Calculations on Ruddlesden-Popper Sr3Cr2O7 with DFT (PBE) yield a theoretical density of 5.36 g/cc, an E_hull (compound itself excluded from the hull) of 8 meV atom⁻¹, an E_coh per atom of 5.38 eV/atom and a density of states at the Fermi level of 0.54 per eV per atom. With r²SCAN+U, we obtain for double perovskite Sr2CrOsO6 in R-3, No. 148 a theoretical density of 7.16 g/cc and an E_hull (compound itself excluded from the hull) of -90 meV atom⁻¹. With DFT (PBE), we obtain for Na2LaIO6 in P2_1, No. 4 a theoretical density of 4.85 g/cc, an E_hull (compound itself excluded from the hull) of -71 meV atom⁻¹ and an E_coh per atom of 4.30 eV/atom. Calculations on MnVO3 in I4_1/amd, No. 141 with r²SCAN+U yield a theoretical density of 3.45 g/cc. With DFT (PBEsol), we obtain for ZrAgZn in P6_3/mmc, No. 194 a theoretical density of 8.57 g/cc and a density of states at the Fermi level of 0.47 per eV per atom. With DFT (PBE), we obtain for LuPt2Al in Fm-3m, No. 225 a theoretical density of 14.00 g/cc, an E_hull (compound itself excluded from the hull) of 118 meV atom⁻¹, an E_coh per atom of 5.70 eV/atom and a density of states at the Fermi level of 0.45 per eV per atom. With DFT (r2SCAN), we obtain for Ni2MnGe in Pmma, No. 51 a theoretical density of 8.46 g/cc, an E_hull (compound itself excluded from the hull) of 9 meV atom⁻¹, an E_coh per atom of 4.40 eV/atom and a density of states at the Fermi level of 0.41 per eV per atom. With DFT (r2SCAN), we obtain for Pd3Pb2S2 in Cmcm, No. 63 a theoretical density of 9.01 g/cc, an E_hull (compound itself excluded from the hull) of 15 meV atom⁻¹, an E_coh per atom of 3.89 eV/atom and a density of states at the Fermi level of 0.22 per eV per atom. When Pd3Pb2S2 (laflammeite, monoclinic) is measured, the density is 9.41 g/cm³ (natural mineral, calculated from X-ray cell).